| Crystal | Symmetry | Case | Method | Formation energy [eV per atom] |
|---|---|---|---|---|
| cubic LaTiO3 | - | spin polarization neglected | PBE | -3.17 |
| MnFeF8 | Imm2 | - | r2SCAN+U | -2.23 |